Crystal & Symmetry & Case & Method & Remark & Result \\
\hline
La$_2$PtPdP$_2$ & P$\bar{6}$m2 & - & DFT-r2SCAN & - & formation energy -1.50 eV/atom \\
Ti$_4$Si$_3$C & Pm$\bar{3}$m & - & DFT-PBEsol & doubtful: the cell and its end members may not have kept one structure & energy of mixing from TiC and TiSi in the Fm-3m structure 297.7 meV/atom \\
TaNiCo$_2$Cu$_2$ & Imm2 & - & MACE-MPA-0 (machine-learned potential) & - & transverse speed of sound in a polycrystal 2.658 km/s; elastic Debye temperature 385.0 K \\
Pb$_2$SrS$_3$ & P$\bar{3}$m1 & fixed Ba$_2$SrS$_3$ cell & DFT-HSE06 & - & theoretical band gap 1.99 eV \\
L12 Pt$_3$Ag & Pm$\bar{3}$m & -0.8% strain applied along the [001] axis & DFT-r2SCAN & doubtful & density of states within about 0.2 eV of the Fermi level 0.881 states/eV per atom \\
RbKO$_6$ & C2/m & - & MACE-MPA-0 (machine-learned potential) & doubtful: it relaxed to a cell whose proportions differ from the given one's by over 8% & volume 18.9 Å³/atom \\
TiSi$_2$C$_3$ & P3m1 & - & PET-OMAD-S (machine-learned potential) & - & elastic constant C44 43.72 GPa; Poisson's ratio (Hill average) 0.302 \\
Cs2Rb2OBr2 & I4/mmm & - & SevenNet-0 (machine-learned potential) & - & elastic constant C44 0.33 GPa; Poisson's ratio (Hill average) 0.402 \\
YAgSSe & Cmm2 & - & DFT-PBEsol & without LO-TO splitting & highest zone-center phonon 298 cm-1 \\
HfSn$_2$S$_4$Se$_2$ & Cm & - & rVV10 & - & volume 24.8 Å³/atom \\
Ga2S2Se & Cc & -3% biaxial strain in the (001) plane & DFT-r2SCAN & without LO-TO splitting & highest zone-center phonon 405 cm-1 \\
KYTe$_2$ & R$\bar{3}$m & - & DFT-PBEsol & - & lattice constant a 4.420 Å; lattice constant c 24.34 Å; density 4.636 g/cm³; mean distance to the nearest neighbour 3.170 Å; mean distance from Y to its 6 nearest neighbours 3.070 Å \\
Li$_2$MgHgF$_6$ & R3 & +3% strain applied along the [0001] axis & MACE-MPA-0 (machine-learned potential) & - & volume 12.2 Å³/atom \\
Si7Sn & I-42m & - & PET-OMAD-S (machine-learned potential) & - & volume 21.5 Å³/atom \\
Al$_2$AsSb & P3m1 & (10$\bar{1}$0)-plane biaxial strain: -3.6%, cell clamped out of plane & PET-MAD-S 1.6 (machine-learned potential) & - & energy relative to the unstrained cell 32.72 meV/atom; mean in-plane stress, positive in tension -5.982 GPa \\
hexagonal Mn$_3$Ge & - & uniaxially strained by -2.25% along [0001], zero transverse strain & PBEsol+DMFT & - & largest lasting moment of a d shell in the paramagnet 2.955 μB; largest instantaneous moment of a d shell 3.283 μB \\